{"formula": "O vacancy whose neighbors include 2 N in place of 2 O, near the interface of a-Al₂O₃ on a-InGaZnO₄", "case": "within non-crystalline InGaZnO₄, 0.2 Å from interface no. 1", "xc": "DFT (r2SCAN)", "remark": "one site in one model; one charge is only metastable; involves a charge at which two N have bonded as N2 or its anion; the defect moves or rebonds away from this site; includes a wider rearrangement of the stack; an unsure charge correction; the same calculation in HSE06 missed its lab check", "transition level above valence band of amorphous InGaZnO4 (+3/+2) [eV]": 2.17, "transition level above valence band of amorphous InGaZnO4 (+3/0) [eV]": 1.78, "transition level above valence band of amorphous InGaZnO4 (+2/+1) [eV]": 2.15}
{"formula": "N on O's site with added H near the interface of amorphous SiO2 on amorphous InGaZnO4 (model 2)", "case": "1.5 Å into the amorphous InGaZnO4 from interface 1", "xc": "HISS", "remark": "one site in one model; the passivant doesn't stay bonded at the defect; includes a wider rearrangement of the stack; an unsure charge correction; the same calculation in HSE06 missed its lab check", "transition level above valence band of amorphous InGaZnO4 (+5/0) [eV]": 2.10}
{"formula": "substitutional Zn on an Hf site near the amorphous HfO₂/amorphous InGaZnO₄ interface", "case": "at a depth of 1.3 Å in amorphous HfO₂ from interface 2, 6-fold coordinated by O", "xc": "hybrid DFT (HSE06)", "remark": "one site in one model; includes a wider rearrangement of the stack; involves a charge at which the stack's own anions bond to each other; this method missed its lab check", "transition level above valence band of amorphous InGaZnO4 (+2/0) [eV]": 1.65, "transition level below conduction band of amorphous InGaZnO4 (+2/0) [eV]": 0.97, "transition level above valence band of amorphous HfO2 (+2/0) [eV]": 1.15, "transition level below conduction band of amorphous HfO2 (+2/0) [eV]": 4.40, "transition level above valence band of amorphous InGaZnO4 (0/-2) [eV]": 2.12, "transition level below conduction band of amorphous InGaZnO4 (0/-2) [eV]": 0.50}